the aqueous cleavage of the Y-O bond of Y(OH)F(H2O)-OY(OH)2(H2O) (a cluster model of Y2O3) by OH⁻, 3 further explicit waters, etchant at 1 mol/L, hydrolysis
functional: ωB97M-V/C-PCM//B3LYP-D4
remark: this method missed its lab check; includes the metal's uptake of water; the metal may hold too few waters; forms with a further bridge, which can be much lower, were left out
G(TS) − ΣG(isolated reactants) for Y–O bond cleavage at 25 °C: -125.8 kJ/mol
product-complex free energy at 25 °C, referenced to the free reactants: -123.9 kJ/mol

hydrolytic cleavage of the aluminum–nitrogen bond of the AlN model compound Al(OH)2(H2O)-NHAl(OH)2(H2O) by H2O in an aqueous medium, pure-water hydrolysis, 3 explicit water molecules added
functional: ωB97M-V/SMD//B3LYP-D4
remark: this method missed its lab check; includes the metal's uptake of water; the metal may hold too few waters; forms with a further bridge, which can be much lower, were left out
G(TS) − ΣG(isolated reactants) for Al–N bond cleavage at 25 °C: 43.1 kJ/mol
product-complex free energy at 25 °C, referenced to the free reactants: -54.6 kJ/mol

hydrolysis of the Si–N linkage of the SiF2-NH moiety in a ring-shaped silicon nitride model cluster, SiF2NH(SiH2NH), in water with H3O⁺ acting as the acid, 3 extra explicit H2O, [etchant] = 1 M, direct route, no adduct
functional: PBE0-D3(BJ)/SMD//B3LYP-D4
remark: this method missed its lab check; no saddle was found, so a constrained structure stands in for it
activation free energy with respect to the isolated reactants at 25 °C (Si–N scission with Si–O formation and H transfer): 40.3 kJ/mol

aqueous cleavage of the Ga-O bond of Ga(OH)2(H2O)-OZn(OH)(H2O)2 (a cluster model of an oxide of In, Ga, Zn or Sn, such as IGZO or ITO) by OH⁻, extra explicit H2O: 3, etchant: 1 mol/L, reaction type: hydrolysis
functional: r2SCAN-D4/SMD//B3LYP-D4
remark: this method missed its lab check; includes the metal's uptake of water; the metal may hold too few waters; forms with a further bridge, which can be much lower, were left out
G(TS) − ΣG(isolated reactants) for Ga–O bond cleavage at 25 °C: -11.7 kJ/mol